At the r2SCAN meta-GGA level, CaAlSi2 in Pnma shows a ρλ along the worst axis of 32.0 ×10⁻¹⁶ Ω m².
At the r²SCAN+rVV10 level, La4GePSe2 in P2/m shows a ρλ along the worst axis of 31.5 ×10⁻¹⁶ Ω m².
At the r2SCAN meta-GGA level, Mg5Rh6In in Immm shows a ρλ along the worst axis of 9.86 ×10⁻¹⁶ Ω m².
At the r2SCAN meta-GGA level, Zr3NbAl2C2 in P3m1 shows a ρλ along the worst axis of 28.5 ×10⁻¹⁶ Ω m².
At the r2SCAN meta-GGA level, Sc3Ir4P4 in Immm shows a ρλ along the worst axis of 45.0 ×10⁻¹⁶ Ω m².
According to r2SCAN meta-GGA, MnRh2Pt in P4/mmm has a ρλ along the worst axis of 10.1 ×10⁻¹⁶ Ω m².
According to r2SCAN meta-GGA, Pd7AuGa2 in I4/mmm has a ρλ along the worst axis of 18.1 ×10⁻¹⁶ Ω m².
At the r2SCAN meta-GGA level, ZrAgZn11 in C2/m shows a ρλ along the worst axis of 25.7 ×10⁻¹⁶ Ω m².
At the r2SCAN meta-GGA level, LaRh6As4 in P-6m2 shows a ρλ along the worst axis of 22.5 ×10⁻¹⁶ Ω m².
At the r2SCAN meta-GGA level, LaCoIn in C2/m shows a ρλ along the worst axis of 63.4 ×10⁻¹⁶ Ω m².
According to r2SCAN meta-GGA, Sr2PdPtZn in Imm2 has a ρλ along the worst axis of 22.3 ×10⁻¹⁶ Ω m².
At the r2SCAN meta-GGA level, NbVPt2 in Cmmm shows a ρλ along the worst axis of 11.9 ×10⁻¹⁶ Ω m².